DFT results

* C₆F₈O₄ (P1̄, No. 2): DFT-LDA computed bandgap 2.95 eV
* Ti6C3S2 (C2/m), -1% biaxial strain in the (100) plane: HSE06 hybrid DFT computed bandgap 0.00 eV
* Ga₃N₂As (R32, No. 155): DFT-LDA computed bandgap 1.35 eV
* Co₂Pd₂GeSi (P4mm, No. 99): HSE06 hybrid DFT computed bandgap 0.00 eV
* Na₂ScInCl₆ (R3, No. 146), R3 order with 25% unlike pairs: HSE06 hybrid DFT computed bandgap 3.93 eV
* NbP2 (C2/m), +3% biaxial strain in the (001) plane: HSE06 hybrid DFT computed bandgap 0.00 eV
* tetragonal CaTiO₃: DFT (PBEsol) computed bandgap 2.38 eV; vs lab value: CaTiO3 (orthorhombic perovskite, Pnma): band gap 3.46 eV
* CaTeO₄ (I4₁/a, No. 88): GW (G0W0 from PBE) computed bandgap 4.17 eV